Relaxed structures from a DFT study of an Al vacancy near the interface of Al2O3 on Al0.25Ga0.75N(0001)

They can include metastable forms and reference structures, such as a clean host or a free molecule. Learned potentials proposed many of the starting structures, and made any amorphous part.

A periodic cell (Al70Ga56H4N75O79, charge -1), relaxed in r2SCAN:
284
Lattice="11.4785 0 0 -0.4415 11.47 0 -0.3357 -0.4538 23.5157" pbc="T T T"
N 3.491 0.889 0.008
N 5.575 3.181 0.025
N 8.719 2.402 0.139
N 2.529 4.003 0.114
N 10.946 4.802 0.101
N 7.841 5.5 0.058
N 0.799 10.095 0.052
N 0.354 1.687 0.181
N 4.711 6.295 0.197
N 6.92 8.597 0.181
N 6.533 0.166 0.303
N 1.737 7.09 0.264
N 10.04 7.85 0.314
N 3.951 9.332 0.251
N 9.112 10.924 0.318
Al 5.173 1.462 0.721
Ga 2.178 2.182 0.717
Ga 10.473 3.011 0.738
Ga 7.346 3.724 0.682
Ga 4.321 4.468 0.761
Ga 1.219 5.263 0.79
Ga 9.569 6.008 0.802
Ga 6.538 6.767 0.781
Al 3.486 7.577 0.843
Ga 0.353 8.357 0.846
Ga 2.564 10.626 0.753
Ga 10.954 11.345 0.798
Al 8.279 0.721 0.868
Ga 8.667 9.095 0.896
Al 5.665 9.84 0.86
N 8.231 0.684 2.74
N 5.169 1.398 2.659
N 2.149 2.174 2.685
N 10.51 2.976 2.687
N 7.388 3.734 2.673
N 4.314 4.496 2.714
N 1.237 5.316 2.735
N 6.519 6.803 2.733
N 3.394 7.564 2.727
N 5.657 9.896 2.743
N 2.548 10.671 2.707
N 10.943 11.377 2.736
N 9.603 6.024 2.75
N 0.389 8.312 2.783
N 8.72 9.095 2.808
Al 6.497 0.189 3.338
Al 3.439 0.935 3.327
Ga 0.361 1.705 3.349
Ga 8.724 2.477 3.334
Ga 5.632 3.198 3.321
Ga 2.542 3.986 3.329
Ga 3.864 9.369 3.349
Ga 10.948 4.759 3.359
Ga 7.829 5.505 3.359
Ga 4.748 6.287 3.353
Al 1.678 7.052 3.373
Ga 10.065 7.813 3.384
Ga 6.949 8.584 3.407
Ga 0.804 10.122 3.391
Ga 9.156 10.899 3.386
N 6.515 0.181 5.235
N 3.406 0.891 5.228
N 0.31 1.733 5.301
N 8.766 2.475 5.275
N 5.637 3.218 5.275
N 2.54 3.996 5.265
N 10.931 4.728 5.3
N 7.811 5.545 5.31
N 4.794 6.32 5.307
N 1.662 7.047 5.268
N 10.033 7.848 5.332
N 3.836 9.39 5.297
N 0.827 10.134 5.326
N 9.162 10.846 5.326
N 6.988 8.565 5.354
Ga 8.284 0.687 5.921
Ga 5.164 1.431 5.903
Ga 2.098 2.202 5.942
Al 10.49 2.979 5.922
Ga 7.415 3.728 5.921
Ga 4.309 4.508 5.892
Ga 1.219 5.258 5.942
Ga 9.611 6.027 5.924
Al 6.53 6.807 5.911
Ga 3.425 7.584 5.918
Ga 0.346 8.342 5.942
Al 8.735 9.097 5.936
Ga 5.63 9.872 5.915
Al 2.546 10.639 5.923
Ga 11.385 -0.06 5.966
N 10.312 3.089 7.742
N 2.305 2.304 7.817
N 4.285 4.525 7.832
N 6.536 6.809 7.798
N 8.736 9.088 7.833
N 2.567 10.602 7.825
N 8.278 0.702 7.881
N 5.177 1.437 7.852
N 7.412 3.701 7.874
N 1.251 5.235 7.919
N 9.616 6.034 7.866
N 3.432 7.627 7.872
N 0.353 8.307 7.892
N 5.58 9.87 7.864
N 10.918 11.205 7.85
Ga 5.608 3.233 8.44
Ga 4.763 6.311 8.421
Ga 6.955 8.616 8.447
Ga 6.506 0.185 8.506
Ga 3.375 0.92 8.511
Al 8.749 2.444 8.47
Al 2.578 3.984 8.485
Ga 10.913 4.7 8.505
Ga 7.845 5.517 8.465
Ga 1.681 7.046 8.516
Ga 10.059 7.807 8.513
Al 3.851 9.38 8.476
Ga 9.193 10.9 8.527
Ga 0.813 10.111 8.563
N 4.761 6.273 10.343
N 8.772 2.452 10.357
N 5.6 3.267 10.383
N 2.645 3.97 10.399
N 7.811 5.531 10.419
N 6.928 8.687 10.383
N 3.85 9.405 10.375
N 6.46 0.193 10.466
N 3.378 0.878 10.481
N 10.871 4.682 10.482
N 1.687 7.012 10.494
N 10.059 7.754 10.463
N 0.849 10.032 10.521
N 9.205 10.871 10.466
N 0.293 1.634 10.841
Ga 7.409 3.706 10.916
Ga 1.223 5.177 10.904
Ga 5.126 1.505 11.025
Ga 2.062 2.196 11.041
Al 4.372 4.551 10.991
Ga 6.499 6.854 10.961
Ga 3.486 7.59 10.98
Ga 8.742 9.101 11.002
Al 5.588 9.901 10.997
Ga 8.28 0.673 11.078
Al 10.463 2.901 11.057
Al 2.547 10.597 11.116
Ga -0.062 -0.182 11.224
Ga 9.542 5.997 11.173
Ga 0.337 8.252 11.153
H 8.265 0.678 12.613
O 1.133 4.967 12.743
O 6.575 7.331 12.734
O 5.322 9.897 12.74
O 7.354 3.397 12.763
O 4.733 4.756 12.757
O 3.85 7.467 12.791
O 9.043 8.956 12.831
O 4.787 2.005 12.863
O 10.389 3.023 12.908
O 2.587 10.781 12.916
O 1.946 2.432 13.026
O 8.994 6.114 13.015
O -0.249 10.663 13.026
O 0.226 7.863 13.057
Al 5.716 3.394 13.627
Al 0.559 3.477 13.638
Al 8.132 7.644 13.555
Al 5.299 8.285 13.7
Al 8.771 2.88 13.774
Al 3.977 6.02 13.813
Al 0.832 6.361 13.788
Al 4.161 10.739 13.847
Al 10.556 9.171 13.949
Al 3.376 2.145 13.995
Al 1.142 11.13 14.185
O 8.708 1.294 14.632
O -0.376 5.456 14.67
O 2.396 6.154 14.677
O 5.573 0.384 14.83
Al 9.329 5.727 14.799
O 6.948 8.56 14.764
O 4.181 3.529 14.856
O 5.09 6.766 14.928
O 4.225 9.299 14.875
O 3.138 0.666 15.005
O 0.458 0.809 15.049
O 9.563 7.626 15.004
O 6.716 2.916 15.093
O 9.047 3.974 15.091
O 9.479 10.194 15.129
Al 10.183 0.445 15.249
O 0.775 9.647 15.153
Al 7.064 1.089 15.44
O 0.818 3.367 15.396
O 7.518 5.855 15.535
Al 8.002 9.541 15.841
Al 6.497 7.234 16.014
Al 7.513 4.144 16.199
Al -0.137 4.746 16.337
Al 4.529 0.746 16.362
Al 2.342 6.328 16.447
O 7.277 11.012 16.417
Al 0.554 1.934 16.548
Al 4.37 3.858 16.595
Al 4.018 9.019 16.563
O 10.321 1.269 16.782
O 2.508 8.08 16.762
Al 0.995 9.114 16.794
O 9.729 5.714 16.862
Al 9.627 7.489 16.924
O 6.16 1.345 17.046
O 0.753 6.085 16.98
O 7.97 8.183 17.001
O 3.823 2.263 17.135
O 5.944 4.421 17.243
O 5.303 7.942 17.228
O 3.289 5.108 17.302
O 10.812 8.771 17.315
O 3.961 10.653 17.306
O -0.218 3.405 17.556
O 8.493 3.699 17.687
Al 7.17 0.291 17.937
O 1.513 1.325 17.99
Al 9.621 2.381 17.951
O 1.582 9.812 18.374
Al 9.077 5.25 18.573
O 8.493 1.109 18.655
Al 3.267 2.235 18.811
O 9.724 7.147 18.902
Al 5.069 7.581 18.949
Al 10.272 9.191 18.995
Al 1.521 -0.081 19.101
Al 5.892 4.547 19.064
O 5.904 10.71 19.093
O 2.103 3.591 19.209
Al 2.93 5.217 19.245
O 8.68 10.024 19.209
Al 4.088 10.573 19.217
O -0.63 10.912 19.186
Al 0.277 3.364 19.334
O 4.652 5.92 19.316
O 3.751 8.734 19.274
O 1.707 6.566 19.39
O 3.401 0.529 19.47
O 10.565 2.055 19.486
O 4.784 3.193 19.529
O 10.642 4.846 19.506
Al 1.958 8.369 19.535
Al 9.85 0.386 19.561
O 7.527 5.133 19.581
Al -0.166 6.576 19.689
Al 7.108 9.6 19.717
O 6.501 8.006 19.804
O 0.137 8.432 19.96
O 1.582 -0.338 21.018
O 6.708 1.992 21.206
O 0.544 3.525 21.216
O 3.045 5.031 21.175
O 3.989 10.536 21.192
O 9.288 0.526 21.286
O 3.398 2.203 21.423
Al 5.22 2.85 21.419
O 5.791 4.676 21.415
O 2.056 8.598 21.353
Al 3.181 0.378 21.549
O 8.928 3.766 21.463
Al 7.587 5.048 21.517
O 10.826 6.292 21.457
O 7.227 9.676 21.49
O 8.018 6.844 21.603
O 4.823 7.559 21.593
O 10.015 9.198 21.601
Al 0.475 9.52 21.623
Al 10.589 4.469 21.701
Al 8.327 2.037 21.76
Al 2.234 3.553 21.752
Al 4.466 5.812 21.847
Al 6.624 7.991 21.755
Al 3.677 8.927 21.906
Al 9.63 7.46 22.003
Al 8.741 10.394 22.018
H 0.014 1.209 22.675
H 6.22 -0.309 22.793
H 1.368 6.663 22.759

A periodic cell (Al70Ga56H4N75O79, charge +1), relaxed in r2SCAN:
284
Lattice="11.4785 0 0 -0.4415 11.47 0 -0.3357 -0.4538 23.5157" pbc="T T T"
N 3.487 0.882 0.024
N 5.576 3.171 0.054
N 2.527 3.993 0.126
N 10.944 4.79 0.11
N 7.836 5.488 0.073
N 0.798 10.084 0.059
N 0.351 1.676 0.199
N 8.719 2.394 0.156
N 4.707 6.285 0.205
N 6.913 8.588 0.189
N 6.531 0.16 0.325
N 1.733 7.078 0.275
N 10.034 7.838 0.328
N 3.944 9.326 0.257
N 9.104 10.915 0.329
Al 5.17 1.454 0.727
Ga 2.177 2.173 0.714
Ga 10.47 3.002 0.738
Ga 7.345 3.713 0.685
Ga 4.322 4.459 0.762
Ga 1.215 5.251 0.787
Ga 9.564 5.994 0.799
Ga 6.534 6.757 0.776
Al 3.484 7.57 0.839
Ga 0.349 8.346 0.841
Ga 2.559 10.617 0.753
Ga 10.948 11.326 0.785
Al 8.278 0.715 0.88
Ga 8.658 9.085 0.893
Al 5.66 9.832 0.86
N 5.162 1.386 2.682
N 2.139 2.16 2.71
N 10.515 2.957 2.71
N 7.396 3.713 2.699
N 4.311 4.482 2.732
N 1.236 5.302 2.75
N 6.515 6.787 2.738
N 3.394 7.556 2.731
N 2.537 10.662 2.727
N 10.934 11.348 2.732
N 8.235 0.678 2.768
N 9.604 6 2.76
N 0.385 8.298 2.788
N 8.712 9.076 2.814
N 5.651 9.889 2.752
Al 6.495 0.179 3.341
Al 3.436 0.922 3.319
Ga 0.347 1.657 3.32
Ga 8.734 2.467 3.35
Ga 5.635 3.186 3.319
Ga 2.541 3.978 3.315
Ga 4.745 6.278 3.346
Ga 3.859 9.361 3.341
Ga 10.95 4.743 3.354
Ga 7.824 5.492 3.352
Al 1.679 7.044 3.359
Ga 10.06 7.793 3.365
Ga 6.938 8.568 3.396
Ga 0.79 10.105 3.386
Ga 9.155 10.874 3.377
N 6.512 0.182 5.249
N 3.385 0.898 5.264
N 0.293 1.638 5.31
N 8.814 2.466 5.341
N 5.65 3.205 5.289
N 2.534 3.973 5.295
N 10.943 4.691 5.329
N 7.807 5.527 5.313
N 4.783 6.305 5.311
N 1.666 7.036 5.259
N 10.025 7.812 5.32
N 3.822 9.396 5.302
N 0.802 10.11 5.343
N 9.149 10.806 5.334
N 6.966 8.545 5.351
Ga 2.056 2.188 5.802
Ga 8.287 0.661 5.915
Ga 5.165 1.428 5.906
Al 10.556 2.939 5.865
Ga 7.428 3.718 5.921
Ga 4.322 4.498 5.884
Ga 1.226 5.274 5.937
Ga 9.602 6.003 5.904
Al 6.522 6.789 5.906
Ga 3.426 7.584 5.908
Ga 0.333 8.304 5.921
Al 8.714 9.048 5.912
Ga 5.623 9.863 5.907
Al 2.52 10.626 5.915
Ga 10.903 11.304 6.048
N 4.257 4.47 7.828
N 9.63 5.962 7.849
N 6.534 6.781 7.795
N 8.738 9.047 7.804
N 2.483 10.634 7.821
N 8.343 0.675 7.873
N 5.091 1.448 7.859
N 1.714 2.353 7.946
N 10.839 2.857 7.869
N 7.508 3.647 7.876
N 1.274 5.311 7.91
N 3.44 7.646 7.861
N 0.326 8.303 7.867
N 5.569 9.887 7.855
N 0.423 1.973 8.209
Ga 5.643 3.224 8.444
Ga 4.755 6.303 8.415
Ga 6.947 8.612 8.439
Ga 9.305 10.829 8.426
Ga 6.503 0.191 8.501
Ga 3.311 0.912 8.543
Al 8.827 2.379 8.489
Al 2.54 4.071 8.497
Ga 10.988 4.79 8.533
Ga 7.849 5.499 8.474
Ga 1.693 7.112 8.521
Ga 10.044 7.762 8.498
Al 3.835 9.401 8.47
Ga 0.699 10.101 8.504
N 8.82 2.465 10.342
N 4.764 6.285 10.329
N 5.619 3.277 10.369
N 2.651 3.984 10.38
N 7.817 5.532 10.416
N 10.062 7.745 10.439
N 6.934 8.703 10.367
N 3.848 9.436 10.358
N 9.258 10.869 10.371
N 6.475 0.218 10.451
N 3.354 0.918 10.474
N 10.893 4.694 10.472
N 1.696 7.049 10.483
N 0.827 10.06 10.462
N 0.304 1.679 10.759
Ga 7.427 3.706 10.913
Ga 1.246 5.218 10.914
Ga 8.324 0.661 11.03
Ga 5.13 1.522 11.026
Al 4.392 4.566 10.989
Ga 6.505 6.867 10.96
Ga 3.499 7.615 10.98
Ga 8.757 9.108 10.977
Al 5.595 9.92 10.992
Ga 2.059 2.239 11.109
Al 10.484 2.928 11.096
Ga 0.328 8.27 11.145
Al 2.532 10.612 11.096
Ga -0.053 -0.152 11.207
Ga 9.541 6.008 11.186
H 8.396 0.603 12.562
O 7.354 3.358 12.74
O 4.751 4.769 12.745
O 1.168 5.015 12.728
O 6.598 7.352 12.72
O 5.325 9.922 12.726
O 4.755 2.025 12.841
O 3.875 7.486 12.776
O 9.068 8.962 12.8
O 10.392 3.048 12.912
O 2.58 10.789 12.885
O 1.916 2.484 13.034
O 9.005 6.11 13.008
O 0.234 7.879 13.037
O -0.238 10.692 12.994
Al 5.712 3.392 13.627
Al 8.157 7.656 13.552
Al 0.526 3.583 13.69
Al 5.322 8.309 13.699
Al 8.762 2.878 13.782
Al 3.998 6.04 13.804
Al 0.847 6.394 13.798
Al 4.153 10.758 13.84
Al 10.572 9.188 13.949
Al 3.351 2.169 14.002
Al 1.142 11.143 14.185
O 8.704 1.28 14.601
O -0.352 5.377 14.612
O 2.417 6.176 14.662
O 5.571 0.407 14.814
O 4.184 3.54 14.846
Al 9.344 5.717 14.804
O 6.971 8.573 14.751
O 5.111 6.787 14.913
O 4.238 9.318 14.864
O 3.137 0.662 14.976
O 9.604 7.614 14.98
O 0.458 0.808 15.056
O 6.728 2.921 15.075
O 9.046 3.969 15.088
O 0.762 9.642 15.127
O 9.482 10.2 15.111
Al 10.181 0.453 15.249
Al 7.068 1.09 15.436
O 0.861 3.37 15.422
O 7.53 5.861 15.523
Al 8.01 9.556 15.843
Al 6.517 7.244 16.01
Al 7.511 4.15 16.195
Al -0.115 4.752 16.346
Al 4.537 0.754 16.357
Al 2.362 6.354 16.433
O 7.282 11.024 16.416
Al 0.557 1.939 16.558
Al 4.361 3.867 16.591
Al 4.034 9.036 16.556
O 2.524 8.103 16.744
O 10.313 1.295 16.772
O 9.75 5.708 16.831
Al 0.997 9.115 16.781
O 0.746 6.15 16.896
Al 9.65 7.487 16.915
O 6.165 1.356 17.037
O 7.991 8.181 16.981
O 3.817 2.266 17.118
O 5.939 4.428 17.229
O 5.315 7.952 17.222
O 3.274 5.114 17.296
O 10.81 8.786 17.305
O 3.963 10.666 17.301
O -0.208 3.42 17.565
O 8.493 3.712 17.683
Al 7.167 0.301 17.939
O 1.52 1.33 17.996
Al 9.616 2.391 17.958
O 1.576 9.811 18.368
Al 9.078 5.257 18.569
O 8.492 1.115 18.659
Al 3.252 2.229 18.793
O 9.726 7.128 18.88
Al 5.068 7.582 18.942
Al 10.275 9.21 18.982
Al 1.521 -0.083 19.104
Al 5.889 4.547 19.05
O 5.903 10.715 19.093
O 2.104 3.591 19.217
Al 2.924 5.221 19.247
O 8.68 10.024 19.222
Al 4.087 10.574 19.217
O -0.632 10.925 19.183
Al 0.277 3.365 19.344
O 4.648 5.92 19.312
O 3.748 8.734 19.273
O 1.688 6.564 19.368
O 3.398 0.529 19.477
O 10.562 2.06 19.489
O 4.783 3.189 19.521
O 10.637 4.845 19.521
Al 1.951 8.368 19.528
Al 9.848 0.393 19.57
O 7.522 5.13 19.581
Al -0.177 6.58 19.701
Al 7.103 9.605 19.724
O 6.495 8.009 19.807
O 0.123 8.437 19.96
O 1.58 -0.344 21.025
O 6.702 1.98 21.225
O 0.542 3.519 21.227
O 3.035 5.036 21.18
O 3.985 10.533 21.2
O 9.289 0.525 21.298
O 3.405 2.201 21.441
Al 5.216 2.845 21.397
O 5.784 4.667 21.427
O 2.048 8.586 21.351
Al 3.181 0.375 21.545
O 8.921 3.761 21.475
Al 7.579 5.041 21.509
O 10.821 6.293 21.469
O 7.219 9.674 21.5
O 8.01 6.836 21.613
O 4.818 7.553 21.604
O 10.012 9.193 21.625
Al 0.47 9.513 21.62
Al 10.583 4.465 21.695
Al 8.323 2.031 21.766
Al 2.235 3.55 21.752
Al 4.462 5.807 21.848
Al 6.617 7.987 21.751
Al 3.67 8.921 21.902
Al 9.621 7.456 22.013
Al 8.734 10.39 22.021
H 0.012 1.204 22.692
H 6.224 -0.312 22.813
H 1.364 6.649 22.77

A periodic cell (Al70Ga56H4N75O79, charge +2, net moment 1 μB), relaxed in r2SCAN:
284
Lattice="11.4785 0 0 -0.4415 11.47 0 -0.3357 -0.4538 23.5157" pbc="T T T"
N 3.502 0.892 0.018
N 2.537 3.999 0.117
N 10.939 4.79 0.096
N 7.839 5.495 0.067
N 0.797 10.093 0.053
N 0.365 1.681 0.193
N 8.725 2.396 0.169
N 4.707 6.293 0.204
N 6.921 8.583 0.183
N 3.951 9.331 0.244
N 6.537 0.145 0.324
N 1.734 7.083 0.261
N 10.037 7.849 0.312
N 9.114 10.922 0.329
N 5.611 3.163 0.451
Ga 2.186 2.177 0.727
Ga 10.489 3.002 0.743
Ga 2.559 10.614 0.745
Al 5.162 1.36 0.806
Ga 7.441 3.746 0.761
Ga 4.272 4.521 0.817
Ga 1.207 5.261 0.781
Ga 9.574 6.013 0.797
Ga 6.54 6.765 0.788
Al 3.479 7.584 0.839
Ga 0.349 8.352 0.837
Ga 10.955 11.337 0.8
Al 8.281 0.71 0.887
Ga 8.666 9.09 0.895
Al 5.669 9.817 0.863
N 5.17 1.368 2.717
N 2.156 2.168 2.702
N 10.516 2.97 2.702
N 7.409 3.733 2.731
N 1.236 5.308 2.734
N 6.521 6.796 2.741
N 3.395 7.56 2.727
N 5.66 9.884 2.75
N 2.55 10.664 2.707
N 10.947 11.371 2.748
N 8.234 0.678 2.761
N 4.31 4.497 2.756
N 9.606 6.02 2.751
N 0.39 8.304 2.78
N 8.722 9.088 2.811
Al 3.434 0.916 3.341
Ga 0.365 1.696 3.334
Ga 5.637 3.188 3.332
Ga 2.533 3.984 3.336
Ga 3.867 9.363 3.346
Al 6.51 0.164 3.362
Ga 8.738 2.461 3.353
Ga 10.948 4.76 3.354
Ga 7.837 5.517 3.375
Ga 4.752 6.299 3.365
Al 1.679 7.047 3.365
Ga 10.069 7.81 3.377
Ga 6.953 8.577 3.408
Ga 0.81 10.107 3.379
Ga 9.158 10.885 3.38
N 3.409 0.882 5.245
N 6.525 0.171 5.256
N 0.315 1.725 5.322
N 8.773 2.469 5.3
N 5.64 3.211 5.287
N 2.541 3.989 5.279
N 10.93 4.723 5.31
N 7.814 5.546 5.323
N 4.797 6.319 5.316
N 1.664 7.037 5.266
N 10.036 7.844 5.331
N 3.839 9.385 5.299
N 0.831 10.123 5.325
N 9.166 10.839 5.331
N 6.991 8.561 5.359
Ga 11.389 -0.084 5.905
Ga 8.288 0.676 5.926
Ga 5.177 1.422 5.899
Ga 2.112 2.193 5.883
Al 10.496 2.976 5.871
Ga 7.413 3.732 5.914
Ga 4.318 4.511 5.883
Ga 1.22 5.26 5.938
Ga 9.61 6.033 5.917
Al 6.533 6.808 5.913
Ga 3.426 7.581 5.913
Ga 0.348 8.327 5.929
Al 8.735 9.088 5.928
Ga 5.633 9.859 5.918
Al 2.55 10.624 5.922
N 10.294 3.114 7.748
N 2.348 2.3 7.806
N 4.282 4.512 7.828
N 6.539 6.809 7.799
N 8.746 9.095 7.83
N 2.569 10.594 7.83
N 10.916 11.161 7.832
N 8.282 0.701 7.891
N 5.172 1.439 7.853
N 7.425 3.704 7.871
N 1.251 5.23 7.922
N 9.615 6.029 7.863
N 3.433 7.621 7.866
N 0.351 8.305 7.884
N 5.585 9.869 7.867
Ga 5.616 3.235 8.44
Ga 4.768 6.314 8.416
Ga 6.958 8.612 8.45
Ga 6.501 0.176 8.51
Ga 3.426 0.876 8.534
Al 8.692 2.434 8.489
Al 2.593 4.034 8.501
Ga 10.921 4.769 8.53
Ga 7.84 5.526 8.469
Ga 1.688 7.055 8.512
Ga 10.058 7.806 8.515
Al 3.864 9.366 8.476
Ga 9.148 10.878 8.541
Ga 0.847 10.059 8.574
N 4.766 6.278 10.332
N 8.778 2.455 10.358
N 5.603 3.266 10.374
N 2.65 3.977 10.396
N 7.815 5.536 10.418
N 6.934 8.692 10.381
N 3.852 9.41 10.37
N 6.465 0.198 10.469
N 3.371 0.88 10.488
N 10.882 4.696 10.486
N 1.695 7.024 10.482
N 10.064 7.761 10.459
N 0.847 10.035 10.523
N 9.209 10.876 10.473
N 0.295 1.647 10.93
Ga 7.4 3.722 10.918
Ga 1.238 5.202 10.91
Ga 5.138 1.507 11.035
Al 4.392 4.565 10.988
Ga 6.499 6.859 10.966
Ga 3.496 7.594 10.985
Ga 8.735 9.09 11.022
Al 5.592 9.9 11
Ga 8.275 0.676 11.096
Ga 2.143 2.235 11.109
Al 10.411 2.971 11.094
Al 2.553 10.587 11.128
Ga 9.536 6.019 11.182
Ga 0.341 8.239 11.165
Ga -0.525 11.203 11.273
H 8.297 0.686 12.627
O 7.347 3.37 12.744
O 4.76 4.769 12.738
O 1.183 4.999 12.731
O 6.586 7.333 12.731
O 5.325 9.9 12.736
O 4.739 2.02 12.845
O 3.864 7.469 12.786
O 9.056 8.942 12.839
O 10.395 3.015 12.904
O 2.577 10.767 12.911
O 1.889 2.45 13.017
O 9.015 6.109 13.009
O -0.255 10.666 13.044
O 0.241 7.863 13.055
Al 5.701 3.391 13.614
Al 8.137 7.63 13.569
Al 0.517 3.59 13.694
Al 5.312 8.289 13.705
Al 8.748 2.854 13.776
Al 3.997 6.021 13.808
Al 0.861 6.38 13.798
Al 4.157 10.734 13.838
Al 3.333 2.159 13.999
Al 10.559 9.143 13.993
Al 1.144 11.122 14.213
O 8.705 1.274 14.63
O -0.338 5.346 14.604
O 2.419 6.166 14.673
O 5.566 0.395 14.806
O 4.162 3.557 14.813
Al 9.364 5.713 14.787
O 6.963 8.562 14.76
O 5.105 6.768 14.925
O 4.233 9.304 14.872
O 3.12 0.657 14.979
O 9.647 7.604 14.994
O 0.445 0.787 15.075
O 6.722 2.913 15.063
O 9.058 3.959 15.067
O 9.472 10.178 15.145
O 0.762 9.626 15.153
Al 10.169 0.428 15.273
Al 7.059 1.086 15.435
O 0.865 3.35 15.422
O 7.557 5.877 15.47
Al 7.99 9.545 15.861
Al 6.515 7.229 16.008
Al 7.529 4.162 16.143
Al 4.533 0.739 16.33
Al -0.113 4.743 16.347
Al 2.358 6.355 16.438
O 7.265 11.019 16.425
Al 0.53 1.928 16.545
Al 4.352 3.876 16.548
Al 4.029 9.032 16.562
O 10.301 1.275 16.797
O 9.752 5.699 16.83
O 2.521 8.099 16.773
Al 0.995 9.114 16.806
O 0.743 6.141 16.899
Al 9.661 7.483 16.913
O 6.145 1.358 17.032
O 3.793 2.265 17.034
O 7.993 8.157 16.981
O 5.94 4.499 17.118
O 5.32 7.96 17.222
O 3.266 5.1 17.292
O 10.81 8.788 17.332
O 3.948 10.67 17.301
O -0.215 3.409 17.563
O 8.47 3.719 17.667
Al 7.152 0.307 17.936
O 1.517 1.311 17.984
Al 9.596 2.396 17.959
O 1.578 9.824 18.389
Al 3.106 2.181 18.635
Al 9.074 5.264 18.56
O 8.458 1.141 18.677
Al 5.903 4.638 18.902
O 9.722 7.119 18.884
Al 5.069 7.61 18.942
Al 10.259 9.207 19.004
Al 1.503 -0.092 19.138
O 5.887 10.736 19.101
O 2.096 3.574 19.2
Al 2.929 5.215 19.221
O 8.662 10.042 19.205
Al 4.071 10.588 19.212
O -0.645 10.926 19.223
O 4.808 3.249 19.322
Al 0.26 3.37 19.349
O 4.657 5.94 19.276
O 3.745 8.746 19.277
O 1.689 6.557 19.366
O 3.4 0.579 19.479
O 10.555 2.059 19.488
O 10.623 4.836 19.522
Al 1.95 8.364 19.533
Al 9.823 0.399 19.572
O 7.497 5.14 19.56
Al -0.179 6.578 19.703
Al 7.091 9.627 19.731
O 6.498 8.025 19.806
O 0.123 8.432 19.964
O 1.603 -0.318 21.036
Al 5.192 2.892 21.013
O 3.053 5.03 21.143
O 0.556 3.525 21.223
O 3.988 10.543 21.185
O 9.237 0.537 21.295
O 2.05 8.597 21.349
O 6.603 1.988 21.361
O 5.752 4.613 21.448
O 3.531 2.259 21.477
O 8.891 3.748 21.46
Al 7.557 5.033 21.511
O 10.811 6.285 21.462
O 7.214 9.68 21.505
Al 3.221 0.4 21.552
O 8 6.824 21.602
O 4.82 7.543 21.593
O 10.001 9.2 21.603
Al 0.473 9.525 21.622
Al 10.572 4.457 21.688
Al 6.618 7.989 21.749
Al 8.283 2.034 21.794
Al 2.256 3.562 21.751
Al 4.459 5.801 21.854
Al 3.676 8.925 21.89
Al 9.614 7.457 22
Al 8.729 10.396 22.027
H 0.028 1.206 22.687
H 6.208 -0.316 22.814
H 1.362 6.661 22.756
